* a-Si3N4 slab terminated by NH2 (4.3 nm⁻²) and NH (4.3 nm⁻²), MoO2Cl2 adsorbed on a full inhibitor layer of HCOOH (bound by HCOOH + NH2* → CHO2* + NH3; 4.3 per nm²), supercell area 1.16 nm², p_gas = 10 Pa: transition-state theory on HSE06-D3(BJ)//r2SCAN+rVV10 (remark: not checked against measurements; one patch of a glass that a learned potential made; the slab has a lower form; with estimated vibrations) log10 θ_mol,eq (fractional, non-reactive) at 400 °C -6.1
* Er-doped, O-deficient tetragonal Hf0.5Zr0.5O2 (P42/nmc) with Er on 6.25% of cation sites and compensating vacancies on 1.56% of O sites, Hf15Zr15Er2O63 SQS supercell, one configuration, matched to the polar phase's (001) plane at -2% biaxial strain, own lowest-energy orientation: DFT (PBEsol) (remark: the same calculation in r2SCAN+rVV10 missed its lab check) one third of the trace of the static dielectric tensor at fixed strain 38.7, out-of-plane static permittivity at fixed strain, fourfold axis in plane 48.0, lowest principal clamped static permittivity ε^S 22.0, intermediate principal static κ at fixed strain 44.6, greatest principal value of the static relative permittivity tensor at zero strain change 49.5
* hexagonal La2O3 (P-3m1), vacancy of O next to a vacancy of O, charge -3, spin 3/2, on the O site with 4 La at a mean 2.39 Å and the O site with 4 La at a mean 2.39 Å, about C2h symmetry, nucleus: O with 4 La at 2.35 to 2.45 Å, 4.59 Å from the atom with the most spin, mean of 2 alike: r2SCAN on HSE06 geometries (remark: the ground state is unsure) local spin population from Voronoi analysis 0.038 electrons
* gas-phase reaction e + ScCl2(NCO) → NCO⁺ + ScCl2 + 2e: B2GP-PLYP-D3(BJ)//ωB97X-D3(BJ) (remark: not checked against measurements) thermochemical onset at 0 K 17.22 eV
* heavily doped Si (Fd-3m) with As substituting for 1.56% of the host atoms (7.7×10²⁰ cm⁻³), periodic charge-neutral doping, pristine r2SCAN lattice constants, SOC not included: DFT (r2SCAN) (remark: not checked against measurements) zone-folding-corrected Fermi velocity ratio v_F(doped)/v_F(undoped band) 0.98, spectral weight retained by the unfolded band at E_F 82 %, As character of the band at the Fermi surface 5.7 %, wavefunction weight of the undoped band on the replaced atom at k_F 1.6 %
* Pca21-phase ZrO2 doped with 3.12% La and 3.12% Y (cation-site basis) and containing 1.56% compensating O vacancies (O-site basis), zero external stress, single Zr30LaYO63 SQS cell, concerted ferroelectric switching by O migration across the cation layers via Pbcm: HSE06 on r2SCAN+rVV10 geometries (remark: not checked against measurements) ferroelectric switching energy barrier 153.5 meV per formula unit
* Pd (Fm-3m), N migration by the interstitial mechanism: RPBE on rescaled r2SCAN geometries (remark: the same calculation in r2SCAN missed its lab check on diffusivities; run without spin, though r2SCAN would give the crystal moments) migration barrier for 3D diffusion without ZPE correction 0.89 eV, migration energy E_m for three-dimensional diffusion including r2SCAN ZPE 0.86 eV
* O-site vacancy in 1:5 In:Ga amorphous oxide (cation atomic ratio), 180-atom supercell, sample 2: HSE06 (relaxed in HSE06) (remark: a learned potential made the glass; not checked against measurements; the RPA puts such levels lower in energy) +2/0 transition level depth below the conduction band edge, from the global-minimum site of each charge state 0.12 eV
* 5-layer stack of BN in Ab Bc Ca Ac Cb stacking, site letters run upward through the stack, cations lowercase and anions uppercase: rev-vdW-DF2 with spin-orbit coupling (remark: not checked against measurements) valence band maximum at the K point with respect to the top-surface vacuum level -5.620 eV, share of the VBM partial charge density in layer 1 from the bottom 100 %, share of the VBM partial charge density in layer 2 from the bottom 0.00 %, share of the VBM partial charge density in layer 3 from the bottom 0.00 %, share of the VBM partial charge density in layer 4 from the bottom 0.00 %, share of the VBM partial charge density in layer 5 from the bottom 0.00 %
* one He atom on free-standing monolayer 1H-MoS2 with one Mo vacancy: rev-vdW-DF2 on r2SCAN+rVV10 geometries (remark: r2SCAN+rVV10 missed its lab check on the few such cases measured) E_ads (physisorption, negative = bound) -0.016 eV, energy at the minimum within the aperture relative to the separated gas and sheet 0.73 eV
* Pt (Fm-3m), diffusion of interstitial Cl, HCl/H2 atmosphere at 1 bar per gas, treated as a dilute solid solution with no compound precipitation: PBEsol + harmonic transition-state theory on rescaled r2SCAN geometries and vibrations (remark: not checked against measurements; run without spin, though r2SCAN would give the crystal moments; the small cell strains the interstitial, raising its energy; the small cell strains the saddle, raising its energy) common logarithm of the permeability coefficient in atoms per metre per second at 100 °C -81.7, common logarithm of the permeability coefficient in atoms per metre per second at 400 °C -37.6, common logarithm of the permeability coefficient in atoms per metre per second at 800 °C -17.1
* Al(C2H5)I2 adsorbed on Al-terminated θ-CuAl2(001): rev-vdW-DF2 (remark: this method missed its lab check on binding energies) harmonic free energy of adsorption at 10 Pa and 200 °C -0.60 eV, harmonic free energy of adsorption at 10 Pa and 300 °C -0.33 eV, harmonic free energy of adsorption at 10 Pa and 400 °C -0.05 eV
* 3C-SiC:B (F-43m, [B] = 1.5×10²¹ cm⁻³, 3.12% of Si sites), periodic charge-neutral doping, pristine r2SCAN lattice constants, SOC not included: LAK on r2SCAN geometries (remark: the same calculation in HSE06 missed its lab check) theoretical band-gap change ΔE_g for jellium hole doping of the pure host to the same carrier concentration 0.041 eV, m*_h,opt of the undoped host at matched carrier density with jellium compensation 0.713 m₀, unscreened intraband plasma energy ħω_p of the undoped host cell charged with an equal number of holes in jellium 1.71 eV
* amorphous mixed oxide of indium, gallium and zinc in the atomic proportions 2:1:2, In atom (bonded to 6 O; 3.40 Å from the defect) at interstitial H (charge +1; as a hydroxyl; nearest metals Zn at 2.5 Å, Zn at 2.6 Å, In at 2.8 Å, Zn at 2.9 Å and Zn at 3.0 Å): LAK on r2SCAN geometries (remark: such values missed their lab check, which had only other elements; a learned potential made the glass) ¹¹⁵In quadrupolar coupling constant C_Q -161 MHz
* monoclinic HfO2 (P2_1/c), substitutional Si on the Hf site next to substitutional C on the O site, q = +2, 3-fold coordinated O site, host O–Hf bond lengths 2.04–2.14 Å: DFT (r2SCAN) (remark: such values missed their lab check) initial-state O 1s BE shift vs. pristine bulk (one atom, 1.9 Å from defect center) 1.55 eV, initial-state O 1s BE shift vs. pristine bulk (one atom, 2.0 Å from defect center) 1.17 eV, initial-state O 1s BE shift vs. pristine bulk (one atom, 2.3 Å from defect center) 0.70 eV, initial-state O 1s BE shift vs. pristine bulk (one atom, 2.4 Å from defect center) 0.79 eV, initial-state O 1s BE shift vs. pristine bulk (one atom, 2.7 Å from defect center) 0.74 eV, initial-state O 1s BE shift vs. pristine bulk (one atom, 2.8 Å from defect center) 0.77 eV
* SiH3(NiPr2) on clean Mo(110), adsorbed as the whole molecule, 0.89 per square nanometre: r2SCAN+rVV10 (remark: this method missed its lab check; at best metastable, as a reacted form is lower in r2SCAN+rVV10) E_slab+ads − E_slab − E_ads,free -3.18 eV
* bare Cu(111), reaction C6H6N* + H2 → aniline + H* at a full inhibitor layer of aniline (bound by aniline → C6H6N* + ½ H2; 5.4 per nm²), 1.48 nm² cell: r2SCAN+rVV10 Bader partial charge on the reacting N atom in the transition-state structure -1.19 e
* rutile GeO2, Ge vacancy, BTE-RTA, T = 300 K, q = -4, n_def = 1e20 cm⁻³, carrier-phonon scattering not included: PBEsol (partly with r2SCAN force constants) + T-matrix and Boltzmann transport (remark: the same calculation in r2SCAN missed its lab check on dopants that give free carriers; the defect's scattering is probably a little low; the change in the bonds probably reaches beyond the atoms calculated; a lower structure may have been missed; this charge state may not be the stable one) frequency below which phonons carry 50% of the heat 3.1 THz, mean free path below which phonons carry 50% of the heat 57 nm
* single Mo adatom on Co(0001) with 0.25 ML Mg substituted into the top layer: RPBE (remark: the adatom is metastable, as it's lower once it enters or rearranges the surface; the added element's arrangement is assumed) energy change for site exchange with a surface atom -0.325 eV
* wurtzite CdSe, Ni interstitial: DD-RSH-CAM d_min(Ni–Se), q = +2 2.66 angstrom, d_min(Ni–Se), q = +1 2.39 angstrom
* gas-phase EI fragmentation pathway CH2I2 + e⁻ → CH2I + I⁺ + 2e⁻: PBE0-D3(BJ)//ωB97X-D3(BJ) thermochemical onset at 0 K 12.49 eV
* one Cd atom on suspended graphene containing a single C vacancy: RPBE on r2SCAN+rVV10 geometries (remark: the same calculation in r2SCAN+rVV10 missed its lab check) E_b at the lowest-energy site, relative to the free atom (positive = bound) -0.03 eV, energy at the penetration transition state, referenced to the free atom 4.64 eV, ΔE_min (ref. adatom on pristine sheet) -0.09 eV, E_TS for penetration vs. adatom on the pristine sheet 4.52 eV
* polar orthorhombic (Pca21) ZrO2 with Si on 12.5% of the cation sites, with the dopants filling adjacent cation planes in turn, normal to the polar phase's a axis, stress-free, Zr28Si4O64 cell: r2SCAN+rVV10 mean Born dynamical charge of Si 4.24 e, mean Born dynamical charge of Zr 5.33 e, mean Born dynamical charge of O -2.60 e
* antipolar orthorhombic (Pbca) ZrO2 with Ba on 9.38% of the cation sites and compensating vacancies on 4.69% of the O sites, stress-free, one quasi-random Zr29Ba3O61 cell: DFT-LDA (remark: not checked against measurements; the polar phase is strongly distorted) ΔE vs. Pca2_1 -3.0 meV per formula unit